DFT results

## bare GaN(10-10), O atom (in ClMoO2; bonded to Mo) of the adsorbed product of the step MoO2Cl2 → MoO2Cl* + Cl*, coverage 1.01 per nm²
HSE06 ΔSCF on r2SCAN+rVV10 geometries results
remark: its lab check passed, but had no case like this; the product may have lower forms; less sure, as electrons probably drifted into a level that the hole pulls down
core-level O 1s binding energy (from the vacuum level of the adsorbate-free surface, calibrated to one measured line): 536.17 eV

## amorphous In2O3, O atom (neighbours In at 2.06 Å (which has 5 O), In at 2.09 Å (5 O), In at 2.13 Å (6 O); 2.43 Å from the defect) at an O vacancy (charge +1; the missing O was bonded to 4 In; nearest metals In at 1.9 Å, In at 2.2 Å, In at 2.3 Å, In at 2.6 Å and In at 3.6 Å)
HSE06 on r2SCAN geometries results
remark: a learned potential made the glass; it may ionize in a larger cell; this form is never the stable one in HSE06
net s spin on the atom (in its PAW sphere): 0.005 electrons
net p spin on the atom (in its PAW sphere): 0.025 electrons

## gas-phase reaction Se(vinyl)Cl → SeCl + vinyl
a collision-limit estimate on ωB97M-V//PBE0-D3(BJ) results
remark: not checked against measurements
log10 of an upper bound on the high-pressure rate constant in s⁻¹ (200 °C): -14.3
log10 of an upper bound on the high-pressure rate constant in s⁻¹ (300 °C): -8.6
log10 of an upper bound on the high-pressure rate constant in s⁻¹ (400 °C): -4.7

## Pt in Fm-3m, cubic, Mo_Pt at the (111) intrinsic stacking fault
PBEsol on r2SCAN geometries results
remark: not checked against measurements
segregation energy (on the site nearest the fault plane, negative if bound): -0.068 eV

## CH3C(CH2)C(CH3)CH3* on Al-terminated RuAl(100)
rev-vdW-DF2 results
net Bader charge on the adsorbate: -0.90 e
work function change on adsorption (one adsorbate per 1.07 nm²): -0.25 eV
highest harmonic wavenumber of the adsorbate: 3058 cm-1

## t-phase Hf0.5Zr0.5O2 (P42/nmc) with 6.25% Y (cation-site basis) and 1.56% compensating O vacancies (O-site basis), clamped to the polar phase's (111) plane at -2% biaxial strain, in its own lowest orientation, one quasi-random Hf15Zr15Y2O63 cell
r²SCAN results
remark: not checked against measurements; the tetragonal cell is distorted, and is tetragonal only on average
shortest edge of the pseudocubic cell: 5.095 Å
middle edge of the pseudocubic cell: 5.099 Å
longest edge of the pseudocubic cell: 5.229 Å

## gaseous SnF2(NH2), name: amidodifluorotin
binary-encounter-Bethe (BEB) theory on Hartree-Fock orbitals with an ωB97M-V threshold results
remark: not checked against measurements
total electron-impact ionization cross section at 10 eV: 0.0237 Å²
total electron-impact ionization cross section at 12 eV: 0.204 Å²
total electron-impact ionization cross section at 15 eV: 0.591 Å²
total electron-impact ionization cross section at 20 eV: 1.78 Å²
total electron-impact ionization cross section at 30 eV: 4.13 Å²
total electron-impact ionization cross section at 50 eV: 6.37 Å²

## amorphous InGaZnO4 generated with a cooling rate of 270 K/ps, In atom (bonded to 5 O; to 4 O without the defect; 3.96 Å from the defect) at an O vacancy holding one H (charge +1; as H on metal; the missing O was bonded to 1 In and 3 Zn; nearest metals Zn at 1.9 Å, Zn at 2.3 Å, In at 2.6 Å, Zn at 2.9 Å and Ga at 3.2 Å)
HSE06 on r2SCAN geometries results
remark: such values missed their lab check, which had only other elements; a learned potential made the glass; includes a lasting rearrangement of the glass
quadrupole coupling C_Q of ¹¹⁵In: -334 MHz

## gaseous CoCl(CO)2, name: dicarbonylchlorocobalt
ωB97M-V//ωB97X-D3(BJ) results
remark: not checked against measurements; spin-contaminated
vertical electron affinity: 1.23 eV
anion vertical detachment energy: 1.91 eV

## pair of neutral Ru and La atoms in vacuum, lowest electronic state found, the interaction energy over the bare nuclei's repulsion
scalar-relativistic r2SCAN results
remark: not checked against measurements; r2SCAN's free La atom has a configuration that isn't the lowest in CCSD(T)
screening function (1.1 Å apart): 0.00464
screening function (1.2 Å apart): 0.00301
screening function (1.3 Å apart): 0.00190
screening function (1.4 Å apart): 0.00113
screening function (1.5 Å apart): 0.000599
screening function (1.6 Å apart): 0.000236

## gas-phase dissociation RhMe(CO)⁻ → Rh(CO) + CH3⁻
ωB97M-V//ωB97X-D3(BJ) results
remark: not checked against measurements
dissociation energy at 0 K: 3.47 eV

## La-for-Al substitution in the W(110)/a-Al2O3/W(110) stack (excess O: 6.2 nm⁻²), 9.5 Å from the electrode's outer plane at interface 1, in the amorphous Al2O3, at a site bonded to 5 O, 8.8×10¹³ per cm²
r²SCAN results
remark: one site in one model
charge state at the electrode's Fermi level: 0.00 e
length of the La atom's shortest bond, to O: 2.22 Å

## gas-phase reaction HfEtCl3 → HfCl3 + Et
ωB97M(2)//PBE0-D3(BJ) results
remark: not checked against measurements
bond dissociation enthalpy at 298 K: 307.0 kJ/mol

## *SiCl2 → *SiCl + *Cl on the Co/Si-terminated CoSi(100) facet
r2SCAN+rVV10//rev-vdW-DF2 results
remark: not checked against measurements; the slab's lower magnetic state isn't used
reaction energy (each species adsorbed separately): 0.01 eV

## pair of neutral Sn and Ba atoms in vacuum, lowest electronic state found, classical scattering by the repulsive part of the potential, by centre-of-mass energy
scalar-relativistic Hartree-Fock results
remark: not checked against measurements
momentum-transfer cross section (at 100 eV): 6.25 Å²
momentum-transfer cross section (at 300 eV): 3.85 Å²
momentum-transfer cross section (at 1000 eV): 2.15 Å²
momentum-transfer cross section (at 3000 eV): 1.14 Å²

## a 4-layer stack of InSe in AbbA CaaC AccA CbbC stacking, sites lettered from the bottom, anions in capitals
rev-vdW-DF2 with spin-orbit coupling results
remark: not checked against measurements
mean electrostatic potential at layer 2's atoms minus layer 1's (from the bottom): 29.1 mV
mean electrostatic potential at layer 3's atoms minus layer 2's (from the bottom): 0.0 mV
mean electrostatic potential at layer 4's atoms minus layer 3's (from the bottom): -29.1 mV

## rutile TiO2 with 1 Hf for Ti in 8 formula units, (101) film clamped to the lattice of MoO2, space group P1, the ideal rutile cell's axes
GGA-PBEsol results
remark: not checked against measurements; for one orientation of the dopants
lattice constant a: 4.644 Å
lattice constant b: 4.846 Å
lattice constant c: 2.954 Å
volume per formula unit: 33.21 Å³
largest deviation of a cell angle from 90°: 1.8 degrees

## amorphous mixed oxide of indium, gallium and zinc in the atomic proportions 2:1:2, O atom (neighbours Ga at 1.84 Å (which has 4 O), Ga at 1.90 Å (3 O), In at 2.10 Å (5 O); 2.87 Å from the defect) at an O vacancy holding one H (charge -1; as H on metal; the missing O was bonded to 2 Ga and 1 Zn; nearest metals Zn at 1.7 Å, Ga at 1.8 Å, Ga at 2.6 Å, Zn at 2.9 Å and In at 3.2 Å)
HSE06 on r2SCAN geometries results
remark: such values missed their lab check; a learned potential made the glass; it may ionize in a larger cell; metals trap two of the electrons, and in HSE06 such forms are almost never as stable as charge +1; includes a lasting rearrangement of the glass
quadrupole coupling C_Q of ¹⁷O: 6.51 MHz
field-gradient asymmetry η: 0.36

## gaseous NbO2(OH), name: hydroxodioxoniobium
binary-encounter-Bethe (BEB) theory on Hartree-Fock orbitals with an ωB97M-V threshold results
remark: not checked against measurements; Hartree-Fock's electronic state may differ from DFT's
total electron-impact ionization cross section at 12 eV: 0.103 Å²
total electron-impact ionization cross section at 15 eV: 0.654 Å²
total electron-impact ionization cross section at 20 eV: 2.38 Å²
total electron-impact ionization cross section at 30 eV: 4.96 Å²
total electron-impact ionization cross section at 50 eV: 7.37 Å²
total electron-impact ionization cross section at 70 eV: 8.26 Å²

## AlBrI3* on Al-terminated Al3Ta(110)
rev-vdW-DF2 results
remark: a bond is so stretched that an adsorbate may be little more than its pieces; some starts fell apart, so it may be short-lived
shortest bond from adsorbate Al to surface Ta: 2.72 Å
shortest bond from adsorbate Al to surface Al: 2.99 Å
shortest bond from adsorbate Br to surface Al: 2.61 Å
shortest bond from adsorbate I to surface Al: 2.87 Å
longest Al-I bond length within the adsorbate: 3.17 Å

## C in Fd-3m, cubic, Va_{C}–H_{i} complex, charge 0, spin 3/2, about C3v symmetry, nucleus: C with 4 C at 1.54 Å, 2.52 Å from the atom with the most spin, mean of 3 alike, the lower in isotropic coupling's size of 2 such
HSE results
remark: a state with opposed spins is lower; not HSE06's ground state
isotropic ¹³C hyperfine coupling a: 3.95 MHz
axial ¹³C hyperfine coupling b (A∥ = a + 2b): -0.41 MHz
net spin on the atom (in its Voronoi cell): 0.014 electrons
net s spin on the atom (in its PAW sphere): 0.002 electrons
net p spin on the atom (in its PAW sphere): 0.009 electrons

## clean TiN(100), reaction HCOOH → O2CH* + H* (by O-H scission, with the H going to the surface's N), 1.16 nm² cell
optB88-vdW//r2SCAN+rVV10 results
remark: r2SCAN+rVV10 missed its lab check on barriers
activation barrier (from the adsorbed state): 0.01 eV
transition-state energy (relative to the separated reactants): -1.06 eV

## (101) surface of α-cristobalite SiO2 with a single-silanol density of 4.9 nm⁻², N atom (in C3H9AlNO; bonded to 2 H and Al; accepting an H bond from O) of the adsorbed product of the step O-AlMe(OiPr)* + NH3 → O-Al(NH2)(OiPr)* + CH4 (earlier: AlMe2(OiPr) monomer binds at O-H and loses Me as CH4), coverage 0.61 per nm²
r2SCAN ΔSCF on r2SCAN+rVV10 geometries results
remark: its lab check passed, but had no case like this; the product may have lower forms
core-level N 1s binding energy (from the vacuum level of the adsorbate-free surface, calibrated to one measured line): 404.01 eV

## gaseous GeH(vinyl), name: hydrido(vinyl)germanium
binary-encounter-Bethe (BEB) theory on Hartree-Fock orbitals with an ωB97M-V threshold results
remark: not checked against measurements
electron-impact ionization rate coefficient (Maxwellian electrons, kT = 2 eV): 5.4e-16 m³/s
electron-impact ionization rate coefficient (Maxwellian electrons, kT = 3 eV): 3.5e-15 m³/s
electron-impact ionization rate coefficient (Maxwellian electrons, kT = 5 eV): 1.8e-14 m³/s
electron-impact ionization rate coefficient (Maxwellian electrons, kT = 10 eV): 7.8e-14 m³/s

## Y (single atom) / free-standing pristine 1L 1H-MoTe2
r2SCAN+rVV10 results
remark: not checked against measurements; a trap on the path costs more to leave; assumes that the spin changes freely
barrier to pass through the sheet from where it lands: 0.87 eV

## Si substituting for Al at the metastable form of the coincidence interface of RuAl(110) with O-terminated α-quartz SiO2(0001), most stable site, one solute atom per 1.26 nm², matched at 10:6 surface cells, rotated by 0°, SiO2 strained by 1.1% and -1%
r²SCAN results
remark: an idealized interface, with no sites tried inside the SiO2; the partner has distorted; the clean interface may be only metastable; may not be fully relaxed; the host has moments that may be an artifact; the interface was relaxed in a higher electronic state
shortest Si-Ru distance from the solute: 2.32 Å
shortest Si-Al distance from the solute: 2.79 Å
Bader charge of the Si solute: 0.93 e
Voronoi volume of the Si solute: 12.0 Å³

## the aqueous oxidation of the Ge-Ge bond of GeH2F-GeH3 (a cluster model of germanium) by H2O2, 3 further explicit waters, etchant at 1 mol/L, multistep oxidation
ωB97M-V/C-PCM//B3LYP-D4 results
remark: this method missed its lab check; in ωB97M-V/SMD it lies below a neighboring minimum, so is no barrier from that side
Gibbs energy of the first transition state relative to the separated reactants (Ge-O forms and 2 H transfers, 25 °C): 79.1 kJ/mol

## Al impurity at the Sigma 11 (332) symmetric tilt boundary about [1-10] in fcc Cu, most stable site, one solute atom per 1.20 nm²
r²SCAN results
shortest Al-Cu distance from the solute: 2.52 Å
Bader charge of the Al solute: 1.53 e
Voronoi volume of the Al solute: 13.2 Å³

## F on O's site in amorphous In-Ga-Zn oxide (In:Ga:Zn = 3:2:1)
DD-PBE0 results
remark: a learned potential made the glass; not checked against measurements
standard deviation over sites of the reaction energy of filling the O vacancy (from ½F2, charge 0 when empty and +1 when filled, Fermi level at the conduction band minimum): 0.33 eV
standard deviation over sites of the reaction energy of filling the O vacancy (from ½F2, charge +2 when empty and +1 when filled, Fermi level at the conduction band minimum): 0.31 eV

## Al2 Au1 in Fm-3m, cubic, interstitial hydrogen diffusion
r²SCAN results
remark: not checked against measurements
migration barrier for diffusion in three dimensions (without zero-point energy): 0.10 eV
migration barrier for diffusion in three dimensions (with zero-point energy): 0.04 eV

## layered hexagonal AlN doped with 16.7 cat% La, held flat, clamped to the wurtzite phase's (0001) plane at 0% biaxial strain, one quasi-random Al40La8N48 cell
DFT-LDA results
remark: not checked against measurements
energy relative to the wurtzite film: 424.4 meV per formula unit

## Si, Te_{Si}–Va_{Si} complex, net spin 1 μB at charge -1 and 0 μB at charge -2
DD-r2SCAN + one-dimensional multiphonon theory with HSE06 coupling results
remark: it has rearranged away from the named sites; one vibration describes it poorly; depends on where the coupling is taken; such values missed their lab check badly, and real capture can be far faster
direct multiphonon capture cross-section at 300 K (electron capture at charge -1): 2.1e-19 cm²